DFT results

ordered ZnTe0.125Se0.875 (F-43m) by r2SCAN with HSE06 band edges → p-type doping limit above the VBM -0.32 eV, depth of the n-type pinning level below EC -0.20 eV
tungstenite (WS2) (P63/mmc), O–N defect pair (O_S–N_S) by HSE (remark: N_S–O_S(0) has its parts in two layers) → complex binding energy (positive means attraction) for Fermi energy at the valence band edge 0.00 eV, complex binding energy (positive means attraction) for neutral pair from neutral constituents 0.00 eV
Si, P–In defect pair (P_Si–In_Si) by r²SCAN → minimum energy found with respect to the nearest pair for charge 0 and defect–defect distance 3.85 Å 0.53 eV, minimum energy found with respect to the nearest pair for charge 0 and defect–defect distance 4.52 Å 0.63 eV, minimum energy found with respect to the nearest pair for charge 0 and defect–defect distance 5.45 Å 0.65 eV
Hg2CdZnS4 (I-42m), Cd vacancy by r2SCAN with HSE06 band edges → (+4/+2) CTL above the VBM 0.30 eV, (+4/+2) CTL below the CBM 1.07 eV, (+2/0) CTL above the VBM 0.63 eV, (+2/0) CTL below the CBM 0.74 eV, (0/−2) CTL above the VBM 0.69 eV, (0/−2) CTL below the CBM 0.68 eV